First-principles data

r2SCAN+rVV10 gives KNaAuBi [P21/m] a formation energy from the elements of -0.5 eV per atom.
r2SCAN gives Ca3Sn [P6_3/m] a formation energy from the elements of -0.5 eV per atom.